Calculated properties

| Formula | Space group | System | Theory | Remark | K<sub>0</sub> [GPa] |
|---|---|---|---|---|---|
| MgAg2SiTe4 | No. 82 | - | PET-MAD-S 1.6 (machine-learned potential) | - | 43 |
| InHgSe | P-6m2, #187 | - | MACE-MPA-0 (machine-learned potential) | - | 15 |
| Mg<sub>6</sub>SSe<sub>5</sub> | C2/m, #12 | - | GGA-PBEsol | - | 67 |
| Zn<sub>4</sub>MgSTe<sub>4</sub> | I-4, #82 | - | PBE0-1/3 | - | 51 |
| NbTaCa<sub>4</sub>N<sub>6</sub> | C2, #5 | - | PET-OMat-S (machine-learned potential) | - | 118 |
| AuAlS2 | P42/m | - | MACE-MPA-0 (machine-learned potential) | - | 8 |
| GaAl<sub>3</sub>Co<sub>4</sub>Ge<sub>4</sub> | I4mm, #107 | - | GGA-PBEsol | - | 135 |
| CuIrTi<sub>4</sub> | P4/mmm, #123 | - | HSE | - | 160 |
| HgMgLi<sub>2</sub>N<sub>2</sub> | R3m, #160 | - | GGA-PBEsol | - | 94 |
| WAl2Cu | P4/mmm | - | EAM (force field) | doubtful: it relaxed to a cell whose proportions differ from the given one's by over 8% | 107 |
| MoTiN | P4/nmm, #129 | - | PET-OMat-S (machine-learned potential) | - | 239 |
| AgCuTi<sub>4</sub>Zr<sub>2</sub>N<sub>2</sub> | I4/mmm, #139 | - | PET-MAD-S 1.6 (machine-learned potential) | - | 152 |
| cadmium thiogallate (CdGa<sub>2</sub>S<sub>4</sub>) | P-42m, #111 | - | PET-OMat-S (machine-learned potential) | - | 43 |
| Cd<sub>4</sub>RbP<sub>2</sub>Sb | R-3m, #166 | - | MACE-MPA-0 (machine-learned potential) | - | 34 |
| VGaBa<sub>2</sub>O<sub>6</sub> | Fm-3m, #225 | - | PET-OMAD-S (machine-learned potential) | - | 162 |
| BeK<sub>2</sub>Cs<sub>2</sub>As<sub>2</sub> | R-3m, #166 | - | PET-MAD-S 1.6 (machine-learned potential) | - | 16 |
| AlCuNi<sub>2</sub> | Pmmm, #47 | - | GGA-PBEsol | - | 184 |
| CuNb<sub>4</sub> | Fmmm, #69 | - | PET-OMat-S (machine-learned potential) | - | 163 |
| Ga<sub>3</sub>MgSr | I-4m2, #119 | - | GGA-PBEsol | - | 50 |
| CuLiNaPS<sub>4</sub> | I-4, #82 | - | PET-OMAD-S+D3(BJ) (machine-learned potential) | doubtful: it relaxed to a cell whose proportions differ from the given one's by over 8% | 44 |
| Ag<sub>3</sub>Cu<sub>3</sub>Pt<sub>2</sub> | Fmmm, #69 | - | PET-OMAD-S (machine-learned potential) | - | 163 |
| VMg<sub>3</sub>O<sub>4</sub> | Cmmm, #65 | - | GGA-PBEsol | not the ground state | 148 |
| AlGaAsSb | Pmm2, #25 | - | GGA-PBEsol | - | 60 |
| delafossite silver aluminate | R-3m, #166 | at p = 3 GPa | GGA-PBEsol | - | 185 |